{"compound": "OH-covered SiO2 (101) surface (α-cristobalite model) with 4.9 (Si-O)3Si-OH groups per nm²", "system": "etch step (*NH)(*O)2SiF + HF(g) + H2O(g) → (*O)2SiF2···*NH2 + H2O(g) (HF adding across the Si-N back bond, with H2O as the proton's relay; NH in place of one of the site's O neighbours), 1.63 nm² surface cell", "method": "r2SCAN+rVV10", "remark": "not checked against measurements", "initial-state coadsorption energy E_coads for both molecules (negative values indicate binding) [eV]": -1.28, "E_rxn, isolated reactants to isolated products [eV]": -0.61, "final-state energy before desorption, relative to the separated reactants [eV]": -1.13, "energy change on desorption of the gaseous product [eV]": 0.53}
{"compound": "mono-H-terminated Si(100)-(2×1) (one H bonded to each dimer atom)", "system": "etch step (*Ge)(*Si)(*SiH)SiF + HF(g) + H2O(g) → (*Si)(*SiH)SiF2 + *GeH + H2O(g) (HF breaking the Si-Ge back bond, with H2O as the proton's relay; Ge in place of one of the site's Si neighbours), 1.18 nm² surface cell", "method": "HSE06-D3(BJ)//r2SCAN+rVV10", "remark": "not checked against measurements", "initial-state coadsorption energy E_coads for both molecules (negative values indicate binding) [eV]": -0.79, "E_rxn, isolated reactants to isolated products [eV]": -0.50, "final-state energy before desorption, relative to the separated reactants [eV]": -0.81, "energy change on desorption of the gaseous product [eV]": 0.31}